First-principles data

When MgGa<sub>2</sub>SiN<sub>4</sub> (space group Pmn2<sub>1</sub>, no. 31) is calculated with r2SCAN, the total magnetic moment per atom is 0.00 μ_B/atom.
We ran HSE06 on Be<sub>2</sub>GeO<sub>4</sub> (space group I-42d, no. 122) and found that its total magnetic moment per atom is 0.00 μ_B/atom.
We ran PBEsol on scandium diiodide (space group P-3m1, no. 164) and found that its total magnetic moment per atom is 0.00 μ_B/atom.
When ThCr2Si2-type SrPd<sub>2</sub>Sb<sub>2</sub> is calculated with r2SCAN, the total magnetic moment per atom is 0.00 μ_B/atom.
When lithium thiogallate (space group I-42d, no. 122) is calculated with r2SCAN, the total magnetic moment per atom is 0.00 μ_B/atom.
When CaP (space group Fm-3m) is calculated with PBEsol, the total magnetic moment per atom is 0.00 μ_B/atom.
We ran r2SCAN on LaY<sub>2</sub>Si (space group P-3m1, no. 164) (remark: the magnetic order is undecided) and found that its total magnetic moment per atom is 0.09 μ_B/atom.
When CuNbO<sub>3</sub>F (space group P-1, no. 2) is calculated with r2SCAN, the total magnetic moment per atom is 0.00 μ_B/atom.
When LaRu2SiP (space group I4mm) is calculated with optB86b-vdW, the total magnetic moment per atom is 0.00 μ_B/atom.
When InGaSi<sub>2</sub>Te<sub>6</sub> (space group R3, no. 146) is calculated with r2SCAN+rVV10, the total magnetic moment per atom is 0.00 μ_B/atom.
We ran r2SCAN+rVV10 on indium monotelluride (space group Fm-3m, no. 225) and found that its total magnetic moment per atom is 0.00 μ_B/atom.
When Ta<sub>2</sub>Co (space group I4/mcm, no. 140) is calculated with r2SCAN+rVV10, the total magnetic moment per atom is 0.00 μ_B/atom.
We ran r2SCAN+rVV10 on ThMg<sub>2</sub>Ge<sub>2</sub> (space group P-3m1, no. 164) and found that its total magnetic moment per atom is 0.00 μ_B/atom.
When Li<sub>3</sub>Cl (space group P6<sub>3</sub>/m, no. 176) is calculated with r2SCAN, the total magnetic moment per atom is 0.00 μ_B/atom.
When Li3TaO4 (space group C2/m) is calculated with r2SCAN+rVV10, the total magnetic moment per atom is 0.00 μ_B/atom.
We ran optB86b-vdW on Bi<sub>2</sub>TeI (space group R-3m, no. 166) and found that its total magnetic moment per atom is 0.00 μ_B/atom.
We ran r2SCAN+D4 on Th2AsO5F (space group P-1) and found that its total magnetic moment per atom is 0.00 μ_B/atom.
When ZrPI (space group C2/m, no. 12) is calculated with rev-vdW-DF2, the total magnetic moment per atom is 0.00 μ_B/atom.
When NaAgBr2 (space group R-3m) is calculated with r2SCAN, the total magnetic moment per atom is 0.00 μ_B/atom.
When Pd<sub>2</sub>TiTe<sub>2</sub> (space group P-4m2, no. 115) is calculated with PBEsol, the total magnetic moment per atom is 0.00 μ_B/atom.
When beta-dipotassium ditelluride is calculated with r2SCAN+rVV10, the total magnetic moment per atom is 0.00 μ_B/atom.
We ran r2SCAN on Sr<sub>3</sub>InN (space group Pm-3m, no. 221) and found that its total magnetic moment per atom is 0.00 μ_B/atom.
When HfMoBeSi (space group Amm2) is calculated with LDA, the total magnetic moment per atom is 0.00 μ_B/atom.
When ZnAl<sub>2</sub>SiP<sub>4</sub> (space group Pmn2<sub>1</sub>, no. 31) is calculated with r2SCAN+rVV10, the total magnetic moment per atom is 0.00 μ_B/atom.